Computed values

formula  system  functional  remark  ΔBE(O 1s) relative to the O mean in the defect-free film [eV]
InGaZnO<sub>4</sub> quenched into the amorphous state at 3 K ps⁻¹  O atom (neighbours Ga at 1.88 Å (which has 4 O), In at 2.22 Å (6 O), In at 2.28 Å (5 O), In at 2.31 Å (6 O)), defect-free, melt-quenched sample 2  HSE06 ΔSCF on r2SCAN geometries  not checked against measurements; a learned potential made the glass  0.05